Calculated properties

## bare (0001) surface of α-Al2O3, surface Al atom (bonded to 3 O, and to N of the adsorbate; 0.4 Å above the adsorbate-free surface's top heavy atom) beside intact adsorbed NH, coverage = 0.73/nm2
PBEsol ΔSCF on r2SCAN+rVV10 geometries results
ΔBE(Al 2p3/2) vs. the substrate peak: 0.04 eV

## amorphous Ga-Zn oxide (Ga:Zn = 1:1), O atom (bonded to 1 Ga and 3 Zn; 3.82 Å from the defect) at an O vacancy (charge +2; the missing O was bonded to 1 Ga and 2 Zn; nearest metals Zn at 1.9 Å, Ga at 2.4 Å, Zn at 2.4 Å, Ga at 2.7 Å and Zn at 2.8 Å)
r²SCAN results
remark: such values missed their lab check; a learned potential made the glass
electric quadrupole coupling constant C_Q of the O-17 nucleus: -2.93 MHz
EFG asymmetry parameter η: 0.48

## C2H4 on the bare GaN(10-10) surface, coverage 1.01 × 10¹⁴ cm⁻², molecular state
ωB97M-V//r2SCAN+rVV10 results
remark: not checked against measurements
E_slab+ads − E_slab − E_ads,free: -1.78 eV

## In-Ga-Zn oxide (amorphous, 5:1:6 metal atomic ratio), O atom (of a hydroxyl; neighbours Zn at 2.01 Å (which has 4 O), Zn at 2.08 Å (4 O), Zn at 2.14 Å (5 O); H at 0.974 Å; 0.97 Å from the defect) at interstitial H (charge +1; as a hydroxyl; nearest metals Zn at 2.5 Å, Zn at 2.5 Å, Zn at 2.5 Å, Zn at 2.6 Å and Zn at 2.8 Å)
LAK with a full core hole on r2SCAN geometries results
remark: such values missed their lab check; a learned potential made the glass; includes a lasting rearrangement of the glass
chemical shift of the O K absorption edge onset vs. the same atom with the defect absent: 1.80 eV
O K-edge NEXAFS centroid shift referenced to the same atom without the defect: 0.92 eV

## (101) surface of α-cristobalite SiO2 with 4.9 Q³ silanols per nm², reaction O-SiH3* + O → O-SiH2* + OH (hydrogen abstraction by a radical; following O-H* + SiH3(NiPr2) → O-SiH3* + HNiPr2; the grafted Si is bonded to one O of the surface), 1.63 nm² supercell
r2SCAN+rVV10 results
outward dipole of the supercell after the reaction and removal of any gaseous by-product, minus that of the pre-reaction surface: -0.02 e Å

## methylated silica glass (SiCOH) with three Si atoms for every two methyl groups (simulation cell Si27C18O45H54), one H2O molecule, at one cell's bottleneck, in a ring of 12 Si and 12 O atoms, centred 2.22 Å from the nearest atom of the undisturbed glass, closest contact H to H 1.95 Å
rev-vdW-DF2 on r2SCAN+rVV10 geometries results
remark: not checked against measurements; the glass is a bond-switching model; a lower path may be missing
permeation activation energy E_P (maximum along the most favorable pathway through the glass, measured from the free gas): 0.20 eV
E_a for diffusion (highest transition state on the easiest route through the glass vs. the most stable site): 0.64 eV

## In-Ga-Zn oxide (amorphous, 10:1:1 metal atomic ratio), In atom (bonded to 5 O and 1 H; to 5 O without the defect; 2.07 Å from the defect) at an O vacancy with one H 2.5 Å away (charge -1; as H on metal; the missing O was bonded to 2 In and 1 Ga; the metals nearest to the vacant site are In at 1.4 Å, Ga at 1.6 Å, In at 2.2 Å, In at 3.2 Å and In at 3.5 Å)
r²SCAN results
remark: such values missed their lab check, which had only other elements; a learned potential made the glass; metals trap two of the electrons, and in HSE06 such forms are almost never as stable as charge +1
nuclear quadrupole interaction constant C_Q(¹¹⁵In): -201 MHz
EFG asymmetry parameter η: 0.67

## amorphous indium zinc oxide with an atomic In:Zn ratio of 1:2, O atom (bonded to 2 In and 2 Zn; to 1 In and 3 Zn without the defect; 3.75 Å from the defect) at interstitial H (charge -1; as a hydroxyl; nearest metals Zn at 2.5 Å, Zn at 2.5 Å, In at 2.7 Å, In at 2.9 Å and Zn at 3.0 Å)
HSE06 on r2SCAN geometries results
remark: such values missed their lab check; a learned potential made the glass; it may ionize in a larger cell; metals trap two of the electrons, and in HSE06 such forms are almost never as stable as charge +1; includes a lasting rearrangement of the glass
electric quadrupole coupling constant C_Q of the O-17 nucleus: 3.82 MHz

## ordered Hf0.5Zr0.5O2 in Pc, strontium replacing hafnium, N↑ − N↓ equivalent to 1 μB at q = +1 and 0 μB at q = 0
HISS results
remark: the same atoms are lower as another defect
ΔQ (+1/0): 2.87 amu^½ Å
largest atomic displacement between the +1 and 0 charge states: 0.20 angstrom

## the reaction CHC* → C2* + H* on Si-terminated NbSi2(10-12) precovered with 11.7 Si per nm², 1.53 nm² cell
harmonic transition-state theory on RPBE//rev-vdW-DF2 results
remark: the surface itself rearranges; the layer has a lower arrangement that the search missed; the barrier may be too high, as the path starts above the reactants' lowest state; a lower path, on which other bonds change too, may exist
200 °C forward rate constant, log10(k/s⁻¹): -4.5
300 °C forward rate constant, log10(k/s⁻¹): -1.3
400 °C forward rate constant, log10(k/s⁻¹): 1.0

## HCHO on F-precovered Mo(110) (10.7 F/nm²), surface cell area 1.12 nm²
rev-vdW-DF2 results
remark: the layer rearranges into a higher form than its reference, and a lower one may exist; the layer has a lower arrangement that the search missed
net Bader charge of the adsorbate: -0.88 e
change in work function due to adsorption: 0.14 eV
wavenumber of the stiffest harmonic adsorbate mode: 2943 cm⁻¹

## Pt(110)/m-Hf0.5Zr0.5O2(001) (P21/c)/Pt(110) capacitor under short-circuit boundary conditions, 8 cation planes thick, ordered alloy, clamped to the polar phase's lattice, twofold axis a along the polar phase's long axis, fcc Pt strained to fit the film, abrupt single-domain model, at the wider of its two interfaces
r2SCAN+rVV10 results
remark: not checked against measurements; the electrode is strained by up to 5.7%; an electrode reconstructed
height of the first electrode layer above the film's outermost cations: 2.57 angstrom
buckling of the first electrode layer: 0.91 angstrom
Bader charge summed over the near half of the electrode, per interface area: -0.54 e/nm²
average net Bader charge of the outermost O in the film: -1.15 e
maximum O–cation rumpling at the film's termination (positive for O outward): 1.19 angstrom

## anatase (titanium dioxide), magnesium replacing titanium, N↑ − N↓ equivalent to 1 μB at q = -1 and 0 μB at q = -2
HSE06 + one-dimensional multiphonon theory results
remark: one charge is never the lowest (negative U); the host also self-traps holes; from an extrapolated curve; near or past the s-wave limit, so it only shows fast capture; such values missed their lab check badly, and real capture can be far faster
hole capture cross section by direct multiphonon emission at 300 K for the defect in charge state -2: 5.3e-14 cm²
hole capture cross section by direct multiphonon emission at 150 K for the defect in charge state -2: 1.1e-13 cm²
hole capture cross section by direct multiphonon emission at 450 K for the defect in charge state -2: 3.6e-14 cm²
hole capture coefficient C_p at 300 K by direct multiphonon capture, initial charge state -2: 5.1e-07 cm³/s
apparent activation energy E_σ for hole capture at charge -2, from the cross-section near 300 K: -0.03 eV

## interstitial C near the interface of nitrided SiO2 on the polar faces of 4H-SiC, 0.6 Å into the amorphous SiO2 from interface 2, the C face, (000-1), of 4H-SiC against nitrided SiO2, bonded to 1 C + 3 Si at charge +2, bonded to 1 C + 2 Si at charge -4
HSE06 results
remark: one site in one model; one charge is only metastable; includes a wider rearrangement of the stack; the defect moves or rebonds away from this site; this method missed its lab check; includes rebonding
vertical charge transition level (charge -1 to 0) above the valence-band maximum of 4H-SiC: 1.76 eV
reorganization energy in the final charge state, q = -1 → 0: 1.43 eV
ΔQ (0/-1): 16.0 amu^½ Å

## Ruddlesden-Popper phase Sr4Zr3O10, epitaxial (001) film at -2% misfit strain, P21/c symmetry, axes referred to the undistorted Ruddlesden-Popper cell, a ≤ b
PBEsol on r2SCAN+rVV10 geometries results
remark: not checked against measurements; the Ruddlesden-Popper cell can't hold tilts that may lower it
average Born effective charge of Sr along the a axis: 2.42 e
mean Sr BEC along b: 2.42 e
mean Z*_cc(Sr): 2.66 e
average Born effective charge of Zr along the a axis: 5.95 e
mean Zr BEC along b: 5.95 e
mean Z*_cc(Zr): 5.39 e

## amorphous gallium zinc oxide with an atomic Ga:Zn ratio of 5:1, O atom (of a hydroxyl; neighbours Ga at 1.87 Å (which has 5 O), Ga at 1.94 Å (5 O); H at 0.994 Å; 0.99 Å from the defect) at interstitial H (charge +1; as a hydroxyl; nearest metals Ga at 2.4 Å, Ga at 2.4 Å, Ga at 2.6 Å, Zn at 2.7 Å and Zn at 3.1 Å)
LAK ΔSCF on r2SCAN geometries results
remark: a learned potential made the glass; without the cell's charged background, about 0.2 eV higher per unit of positive charge
O 1s core-level shift (CLS) from the mean O binding energy in the pristine film: 1.22 eV

## 8-formula-unit BaTiO3 perovskite supercell with 1 Ca substituted for Ba and 1 Zr for Ti, one quasirandom cell at its zero-stress lattice parameters, R3m space group, pseudocubic axes ordered a ≤ b ≤ c
PBEsol results
remark: not checked against measurements; includes local shifts around the defects
average Ti polar off-centering along a: 0.108 angstrom
average polar displacement of Ti along b: 0.108 angstrom
mean polar displacement Δ_Ti along c: 0.108 angstrom

## α-quartz germanium dioxide, phosphorus replacing germanium paired with a vacancy on the oxygen sublattice, charge -1, C1 symmetry, atom: the defect's P, with 4 O as neighbours
r²SCAN results
largest eigenvalue of the on-site force-constant matrix (all other atoms held fixed): 81.5 eV/Å²
intermediate principal value of the onsite force-constant tensor Φ_ii (all other atoms clamped): 54.5 eV/Å²
on-site force constant along the softest direction (all other atoms fixed): 46.4 eV/Å²

## bare Rh(111), ordered monolayer of the carboxylic acid C12H25NO2 (R-COOH → RCOO* + ½ H2, R = 11-aminoundecyl), 4.02 molecules per nm², 1 per cell
optB88-vdW on rev-vdW-DF2 geometries results
remark: not checked against measurements; noisy by about 0.05 eV
work function of the surface without the monolayer: 5.46 eV

## InGaZnO4 (amorphous, low density, 5.53 g/cm³), In atom (bonded to 5 O; 3.28 Å from the defect) at an O vacancy holding two H (charge 0; as two H on metals; the missing O was bonded to 3 In and 1 Ga; nearest metals Ga at 1.9 Å, In at 2.3 Å, In at 2.4 Å, In at 2.8 Å and Zn at 3.3 Å)
HSE06 on r2SCAN geometries results
remark: such values missed their lab check, which had only other elements; a learned potential made the glass; includes a lasting rearrangement of the glass
nuclear quadrupole interaction constant C_Q(¹¹⁵In): 178 MHz

## the reaction AlH3(N(CH3)3)* → AlH3* + N(CH3)3* on Al-terminated γ-TiAl(110) precovered with 3.7 CH3CH(CH3)O per nm², 1.37 nm² cell
harmonic transition-state theory on RPBE//rev-vdW-DF2 results
remark: the layer rearranges into a higher form than its reference, and a lower one may exist; the search may have missed a lower arrangement of the layer; the barrier may be far too high, as the top wasn't joined to the reactant; no saddle, as the path falls straight to the products; may be too fast, as any rise to the separated fragments isn't counted
log10 of the reactive sticking coefficient at 300 °C, neglecting site blocking by the layer: -20.5

## Si(100)-(2×1), with one H on each dimer atom, etch step (*Si)2(*SiH)Si• + COF2(g) → (*Si)2(*SiH)SiF + COF(g) (the dangling bond taking F from COF2), 1.18 nm² cell
transition-state theory on rev-vdW-DF2//r2SCAN+rVV10 results
remark: r2SCAN+rVV10 missed its lab check on barriers; semilocal DFT tends to lower or remove radicals' barriers
log₁₀[r(1 Torr, 25 °C)/s⁻¹] for reaction from the gas phase (r per free site): -8.5
log₁₀[r(1 Torr, 250 °C)/s⁻¹] for reaction from the gas phase (r per free site): -3.7
log₁₀[r(1 Torr, 600 °C)/s⁻¹] for reaction from the gas phase (r per free site): -0.8
log10 of the rate constant in s⁻¹ for passage from the adsorbed state through the TS at 25 °C: -1.1
log10 of the rate constant in s⁻¹ for passage from the adsorbed state through the TS at 250 °C: 4.8

## monoclinic HfO2 with a fluorinated (001) face carrying bridging fluorine at an areal density of 7.6 nm⁻², O atom (bonded to C) of intact adsorbed CO, coverage = 0.95/nm2
r2SCAN ΔSCF on r2SCAN+rVV10 geometries results
remark: not checked against measurements; one of several forms of this termination; the surface is metastable, as it has a lower form; less sure, as electrons probably drifted into a level that the hole pulls down
chemical shift ΔE_b of the oxygen 1s binding energy relative to oxygen bonded to carbon in CO vapour: -1.14 eV
core-hole screening part of the O 1s CLS relative to O bonded to C in an isolated CO molecule: -2.50 eV

## GaP (F-43m) with Cd on 3.12% of the Ga sites (7.7×10²⁰ cm⁻³), periodic array of neutral dopants, at the undoped r2SCAN lattice, no spin-orbit coupling
r²SCAN results
remark: not checked against measurements
scattering potential of the dopant for valence band holes (product of cell volume and r.m.s. matrix element, wave vector change 0.58 Å⁻¹, 0.27 eV from the band edge): 81 eV Å³

## gaseous SiEt2Cl2, name: dichlorodiethylsilane
G0W0@ωB97X-D3(BJ)//ωB97X-D3(BJ) results
E_B of occupied level 13 (numbered from the HOMO, degenerate levels grouped): 17.0 eV

## SiH2I2* → SiHI2* + H* step on IrSi(011) with Si termination, axes b < a < c, and 5.1 F per nm² preadsorbed, surface cell area 1.57 nm²
harmonic transition-state theory on optB88-vdW//rev-vdW-DF2 results
remark: the same calculation in rev-vdW-DF2 missed its lab check on clean surfaces' barriers; any barrier to entering the layer is left out; the saddle is mainly another motion than the bond's breaking
log10 of the reactive sticking coefficient at 300 °C, neglecting site blocking by the layer: 0.0

## ceria (CeO2), iridium replacing cerium
DD-RSH-CAM results
remark: this charge state isn't settled
shortest Ir–O bond length, q = -2: 1.97 angstrom
magnitude of the Ir displacement from its lattice site for defect charge -2: 1.28 angstrom
shortest Ir–O bond length, q = -3: 2.02 angstrom
magnitude of the Ir displacement from its lattice site for defect charge -3: 1.41 angstrom

## Y diffusion in bulk fcc Ir
PBEsol results
remark: the same calculation in r2SCAN missed its lab check
excess energy of Y on a substitutional site over the most favorable Y configuration there: 0.00 eV
energy of the Y–vacancy pair on the Ir lattice sites above the Y ground-state configuration there: 1.44 eV

## bare Cu(111) surface, N atom (bonded to 2 C and Si) of intact adsorbed SiH2(NMe2)2, coverage = 1.14/nm2
r2SCAN ΔSCF on r2SCAN+rVV10 geometries results
remark: its lab check passed, but had no case like this; the hole is probably overscreened in this small cell
E_B(N 1s) (E_F = 0, calibrated to one experimental line): 398.67 eV

## reaction MoCp2* + H* → Mo(Cp)* + CpH* on Si-terminated hexagonal MoSi2(10-11)
harmonic transition-state theory on rev-vdW-DF2 results
remark: this method missed its lab check on barriers; the path may rise further; only an estimate, as no saddle converged
log10 of the backward rate constant in site⁻¹ s⁻¹ at 300 °C and unit coverages: -1.4

## gas-phase proton-transfer reaction WO(NH2)2Cl2 + NH3 → WO(NH2)3Cl + HCl
r2SCAN-D4//ωB97X-D3(BJ) results
remark: the same calculation in ωB97M-V missed its lab check on activation energies; the saddle lies below the separated products
enthalpy barrier at 298 K with respect to the free reactants on the singlet potential energy surface: 22.3 kJ/mol

## ordered Mg0.25Zn0.75Se in P-43m, fluorine interstitial, alloy with ordered site occupancies
G₀W₀@r2SCAN + r2SCAN relaxation energies results
remark: a lower state may be missing; the host's gap may be too narrow; not converged with the cell's size; not checked against measurements
(+/−) level relative to the valence band maximum: 0.67 eV